1. amorphous InGaZnO4 (cooled at 3 K/ps), O atom (bonded to 1 In, 1 Ga and 1 Zn; 3.86 Å from the defect) at interstitial H (charge -1; as a hydroxyl; nearest metals In at 2.3 Å, Ga at 2.5 Å, In at 2.5 Å, Ga at 2.8 Å and Zn at 3.0 Å): r²SCAN (remark: such values missed their lab check; a learned potential made the glass; metals trap two of the electrons, and in HSE06 such forms are almost never as stable as charge +1) quadrupole coupling C_Q of ¹⁷O 4.02 MHz, field-gradient asymmetry η 0.79